{"formula": "non-crystalline In–Ga–Zn oxide with [In]:[Ga]:[Zn] = 1:3:6", "case": "Ga atom (bonded to 4 O; 3.79 Å from the defect) at interstitial H (charge -1; as H on metal; nearest metals Zn at 1.6 Å, Zn at 1.7 Å, Zn at 2.9 Å, Zn at 3.1 Å and Zn at 3.2 Å)", "xc": "LAK on r2SCAN geometries", "remark": "such values missed their lab check; a learned potential made the glass; usually not the lowest form at this charge; includes a lasting rearrangement of the glass", "nuclear quadrupole coupling constant C_Q of ⁷¹Ga [MHz]": 18.2}
{"formula": "SiH4(a) → SiH3(a) + H(a) on Ru(0001) precovered with 1.3 hexafluoroacetylacetonato ligands/nm²", "case": "1.59 nm² cell, hfac: hexafluoroacetylacetonate", "xc": "harmonic transition-state theory on optB88-vdW//rev-vdW-DF2", "remark": "the same calculation in rev-vdW-DF2 missed its lab check on clean surfaces' barriers; no saddle, as the path falls straight to the products; may be too fast, as any rise to the separated fragments isn't counted; a reactant or product has no intact minimum", "base-10 logarithm of the per-site reverse rate constant in s⁻¹ at 300 °C and unit coverages": 11.1}
{"formula": "a-In-Ga-O (cation ratio In:Ga = 1:2)", "case": "O atom (neighbours Ga at 1.82 Å (which has 4 O), Ga at 1.89 Å (5 O), Ga at 1.99 Å (5 O); 2.56 Å from the defect) at interstitial H (charge -1; as H on metal; nearest metals Ga at 1.5 Å, Ga at 2.5 Å, Ga at 3.0 Å, Ga at 3.1 Å and Ga at 3.3 Å)", "xc": "HSE06 ΔSCF on r2SCAN geometries", "remark": "not checked against measurements; a learned potential made the glass; usually not the lowest form at this charge; without the cell's charged background, about 0.2 eV higher per unit of positive charge", "E_B(O 1s) − ⟨E_B(O 1s, defect-free film)⟩ [eV]": -0.29}
{"formula": "Si(001)-(2×1):H surface, apart from the reacting sites", "case": "reaction GeH3C4H9(g) → GeH2C4H9* + H* (dissociative adsorption) at neighbouring atoms of two dimers in one row (bare Si and bare Si), 2.36 nm² slab cell", "xc": "rev-vdW-DF2//r2SCAN+rVV10", "remark": "not checked against measurements", "energy of adsorption before reaction, with negative values for bound states [eV]": -0.71, "overall reaction energy, from the separated reactants to the product [eV]": -2.78}